{"compound": "K3CrF6", "space_group": "Fm-3m", "method": "r2SCAN+U+rVV10", "remark": "the magnetic order is undecided", "total magnetic moment per atom [μB per atom]": 0.30}
{"compound": "orthorhombic AgMnF3", "space_group": "Pnma", "method": "r2SCAN+U", "total magnetic moment per atom [μB per atom]": 0.00}
{"compound": "hexagonal Ho3RhAu2Cd3", "space_group": "P-62m", "method": "r2SCAN", "remark": "4f moments left out", "total magnetic moment per atom [μB per atom]": 0.00}
{"compound": "Mn2RhGe", "space_group": "P4/mmm", "method": "r2SCAN", "total magnetic moment per atom [μB per atom]": 0.00}